DFT (LDA) gives rocksalt TiN (+3.6% (001) biaxial strain) a softest optical mode frequency at q = 0 (negative if unstable) of 440.1 cm^-1.
DFT (PBE) predicts that ZnPb$_2$SeTe$_2$ (space group No. 164) has a softest optical mode frequency at q = 0 (negative if unstable) of -31.99 cm^-1.
SevenNet-0 (machine-learned potential) predicts that NbHf$_2$Mg (space group No. 25) has a softest optical mode frequency at q = 0 (negative if unstable) of 32.06 cm^-1.
DFT (PBEsol) predicts that AgCl (space group No. 186) has a softest optical mode frequency at q = 0 (negative if unstable) of 14.36 cm^-1.
PET-OMat-S (machine-learned potential) predicts that Au4Al5Sn3 (space group P-42m) has a softest optical mode frequency at q = 0 (negative if unstable) of 55.45 cm^-1.
PET-MAD-S 1.6 (machine-learned potential) predicts that Al$_2$InBSb$_4$ (space group No. 160) has a softest optical mode frequency at q = 0 (negative if unstable) of 31.65 cm^-1.
PET-OMat-S (machine-learned potential) predicts that Ta2NbP3 (space group P-3m1) has a softest optical mode frequency at q = 0 (negative if unstable) of 56.22 cm^-1.
DFT (LDA) gives Al$_2$TlP$_3$ (space group No. 119) a softest optical mode frequency at q = 0 (negative if unstable) of 65.40 cm^-1.
SevenNet-l3i5+D3(BJ) (machine-learned potential) predicts that Sr2PbSnF8 (space group P4mm) has a softest optical mode frequency at q = 0 (negative if unstable) of -43.95 cm^-1.
DFT (PBE) predicts that SrCaBi (space group I4/mmm) has a softest optical mode frequency at q = 0 (negative if unstable) of 46.48 cm^-1.
MACE-MPA-0 (machine-learned potential) gives BeZn2Se3 (space group Immm) a softest optical mode frequency at q = 0 (negative if unstable) of -285.2 cm^-1.
PET-OMat-S+D3(BJ) (machine-learned potential) gives NdNaS$_2$ (space group No. 166) (-0.5% (0001) biaxial strain) a softest optical mode frequency at q = 0 (negative if unstable) of 122.3 cm^-1.
DFT (PBEsol) gives KAsO2 (space group Pbcm) a softest optical mode frequency at q = 0 (negative if unstable) of 39.49 cm^-1, an orientationally averaged electronic relative permittivity ε$_r$,∞ of 3.252 and a n$_∞$ (orientational average) of 1.803.
PET-MAD-S 1.6 (machine-learned potential) gives t-HfO$_2$ (8 GPa) a softest optical mode frequency at q = 0 (negative if unstable) of 104.8 cm^-1.
DFT (r2SCAN) gives an atomically thin sheet of MoWS$_4$ (biaxial in-plane strain ε = +2%) a softest optical mode frequency at q = 0 (negative if unstable) of 140.2 cm^-1.
PET-OMAD-S (machine-learned potential) predicts that InGaAs$_2$ (space group No. 156) (lattice parameters set to GaInP$_2$ values) has a softest optical mode frequency at q = 0 (negative if unstable) of 15.67 cm^-1.
DFT (LDA) gives ZnCdO$_2$ (space group No. 156) (-0.75% (0001) biaxial strain) a softest optical mode frequency at q = 0 (negative if unstable) of 61.83 cm^-1.
DFT (PBEsol) gives PdIn2Sn2 (space group I4mm) a softest optical mode frequency at q = 0 (negative if unstable) of 18.85 cm^-1.
MACE-MPA-0 (machine-learned potential) predicts that Sn$_2$Sb$_2$O$_7$ (space group No. 14) has a softest optical mode frequency at q = 0 (negative if unstable) of -40.69 cm^-1.
MACE-MPA-0 (machine-learned potential) predicts that SnZrSr$_2$O$_6$ (space group No. 87) has a softest optical mode frequency at q = 0 (negative if unstable) of -80.52 cm^-1.
PBE+D3(BJ) gives Bi$_2$OSBr$_2$ (space group No. 115) a softest optical mode frequency at q = 0 (negative if unstable) of -82.03 cm^-1.
SevenNet-l3i5 (machine-learned potential) gives Mg2HgZnO4 (space group P4mm) a softest optical mode frequency at q = 0 (negative if unstable) of 49.72 cm^-1.
DFT (PBEsol) predicts that SnGe$_2$S$_3$ (space group No. 156) has a softest optical mode frequency at q = 0 (negative if unstable) of 49.72 cm^-1.
DFT (PBEsol) predicts that Al2PSb (space group R-3m) has a softest optical mode frequency at q = 0 (negative if unstable) of 112.5 cm^-1.
DFT (r2SCAN) gives Al$_6$WNb (space group No. 123) (12 GPa) a softest optical mode frequency at q = 0 (negative if unstable) of 140.4 cm^-1.
PET-MAD-S 1.6 (machine-learned potential) predicts that delta-WN (space group No. 187) (+1% (0001) biaxial strain) has a softest optical mode frequency at q = 0 (negative if unstable) of 391.3 cm^-1.
Stillinger-Weber (force field) predicts that Cd2HgS3 (space group Imm2) (-2.25% biaxial strain in the (001) plane, other dimensions held) has a softest optical mode frequency at q = 0 (negative if unstable) of 86.68 cm^-1.
PET-MAD-S 1.6+D3(BJ) (machine-learned potential) gives Y4As2Te3 (space group P-6m2) a softest optical mode frequency at q = 0 (negative if unstable) of -55.29 cm^-1.
MACE-MPA-0+D3(BJ) (machine-learned potential) predicts that Cd$_2$SeTe (space group No. 115) has a softest optical mode frequency at q = 0 (negative if unstable) of 29.42 cm^-1.
PET-OMat-S (machine-learned potential) gives RuV2NbO8 (space group Cm) a softest optical mode frequency at q = 0 (negative if unstable) of 115.2 cm^-1.
DFT (PBE) predicts that Zn$_2$CdTe$_3$ (space group No. 119) (sheared by +3% between the [001] and [110] axes) has a softest optical mode frequency at q = 0 (negative if unstable) of 40.03 cm^-1.
DFT (LDA) predicts that NiIn2 (space group Fm-3m) has a softest optical mode frequency at q = 0 (negative if unstable) of 146.2 cm^-1.